{"compound": "amorphous LaAlO3", "system": "reaction La-O + HCl → La-Cl + H-O of one molecule with one La-O bond, at one 2.43 Å bond picked as typical, with the attacked La bonded to 8 O, and the leaving O to 4 La at angles of 103°, 105° and 110° to the bond, before the molecule comes", "method": "r2SCAN+rVV10", "remark": "a learned potential made the glass", "attacked-La Bader charge [e]": 2.14, "atoms-in-molecules (AIM) net charge of the leaving oxygen [e]": -1.35}